amorphous In-Ga oxide (In:Ga = 1:2), O atom (bonded to 2 In and 1 Ga; 2.55 Å from the defect) at interstitial H (charge -1; as H on metal; nearest metals Ga at 1.6 Å, In at 2.5 Å, Ga at 2.7 Å, Ga at 2.8 Å and In at 3.5 Å) by DFT (r2SCAN) (remark: such values missed their lab check; a learned potential made the glass; usually not the lowest form at this charge; includes a lasting rearrangement of the glass) → quadrupole coupling C_Q of ¹⁷O 4.03 MHz, field-gradient asymmetry η 0.40
amorphous InGaZnO_x (In/Ga/Zn molar ratio 2/3/1), O atom (bonded to 2 In, 1 Ga and 1 Zn; 3.31 Å from the defect) at interstitial H (charge +1; as a hydroxyl; nearest metals Ga at 2.4 Å, Ga at 2.7 Å, Ga at 2.7 Å, Ga at 3.4 Å and In at 3.5 Å) by HSE06 on r²SCAN geometries (remark: such values missed their lab check; a learned potential made the glass) → quadrupole coupling C_Q of ¹⁷O -3.78 MHz
amorphous In-Ga-Zn oxide (In:Ga:Zn = 3:2:1), O atom (bonded to 1 In, 1 Ga and 1 Zn at 1.84 to 2.06 Å), defect-free, quenched sample 8 by r²SCAN with semicore states (remark: such values missed their lab check; a learned potential made the glass) → quadrupole coupling C_Q of ¹⁷O -3.14 MHz
amorphous In-Zn oxide (In:Zn = 1:2), O atom (bonded to 2 In and 2 Zn; 3.10 Å from the defect) at an O vacancy (charge 0; the missing O was bonded to 2 In and 2 Zn; nearest metals In at 1.7 Å, Zn at 2.1 Å, Zn at 2.4 Å, In at 2.6 Å and Zn at 3.2 Å) by DFT (r2SCAN) (remark: such values missed their lab check; a learned potential made the glass; it may ionize in a larger cell) → quadrupole coupling C_Q of ¹⁷O 1.93 MHz, field-gradient asymmetry η 0.43
amorphous indium-gallium oxide (1:5 In:Ga), O atom (bonded to 3 Ga at 1.85 to 2.04 Å), defect-free, melt-quenched sample 5 by LAK on r²SCAN geometries (remark: such values missed their lab check; a learned potential made the glass) → quadrupole coupling C_Q of ¹⁷O 5.34 MHz
amorphous gallium-zinc oxide (1:2 Ga:Zn), O atom (bonded to 3 Zn; 3.21 Å from the defect) at interstitial H (charge -1; as H on metal; nearest metals Zn at 1.6 Å, Ga at 2.9 Å, Zn at 3.0 Å, Zn at 3.2 Å and Ga at 3.4 Å) by DFT (r2SCAN) (remark: such values missed their lab check; a learned potential made the glass; usually not the lowest form at this charge) → quadrupole coupling C_Q of ¹⁷O 4.81 MHz, field-gradient asymmetry η 0.19
amorphous indium-zinc oxide (5:1 In:Zn), O atom (bonded to 3 In; 3.84 Å from the defect) at an O vacancy holding two H (charge 0; as two H on metals; the missing O was bonded to 2 In and 1 Zn; nearest metals Zn at 1.9 Å, In at 2.2 Å, In at 2.4 Å, Zn at 3.2 Å and In at 3.4 Å) by HSE06 on r²SCAN geometries (remark: such values missed their lab check; a learned potential made the glass; the structure isn't a minimum in HSE06) → quadrupole coupling C_Q of ¹⁷O 5.91 MHz
amorphous indium-gallium oxide (2:1 In:Ga), O atom (bonded to 2 In and 1 Ga; 3.84 Å from the defect) at an O vacancy (charge 0; the missing O was bonded to 2 In and 1 Ga; nearest metals In at 1.7 Å, In at 1.9 Å, Ga at 2.0 Å, In at 3.6 Å and In at 3.8 Å) by DFT (r2SCAN) (remark: such values missed their lab check; a learned potential made the glass) → quadrupole coupling C_Q of ¹⁷O 4.65 MHz, field-gradient asymmetry η 0.36
amorphous In-Zn oxide (In:Zn = 2:1), O atom (bonded to 4 In; 3.56 Å from the defect) at interstitial H (charge +1; as a hydroxyl; nearest metals Zn at 2.4 Å, Zn at 2.5 Å, In at 2.6 Å, Zn at 2.6 Å and Zn at 3.0 Å) by LAK on r²SCAN geometries (remark: such values missed their lab check; a learned potential made the glass) → quadrupole coupling C_Q of ¹⁷O 4.34 MHz
amorphous gallium-zinc oxide (2:1 Ga:Zn), O atom (bonded to 3 Ga; 3.14 Å from the defect) at an O vacancy (charge 0; the missing O was bonded to 2 Ga and 2 Zn; nearest metals Ga at 1.6 Å, Ga at 1.8 Å, Zn at 2.5 Å, Zn at 2.6 Å and Zn at 2.8 Å) by HSE06 on r²SCAN geometries (remark: such values missed their lab check; a learned potential made the glass) → quadrupole coupling C_Q of ¹⁷O 5.26 MHz
amorphous gallium-zinc oxide (1:1 Ga:Zn), O atom (bonded to 2 Ga and 1 Zn; 3.28 Å from the defect) at interstitial H (charge -1; as a hydroxyl; nearest metals Zn at 2.5 Å, Ga at 2.6 Å, Ga at 2.6 Å, Zn at 2.7 Å and Zn at 2.9 Å) by DFT (r2SCAN) (remark: such values missed their lab check; a learned potential made the glass; metals trap two of the electrons) → quadrupole coupling C_Q of ¹⁷O 6.81 MHz, field-gradient asymmetry η 0.34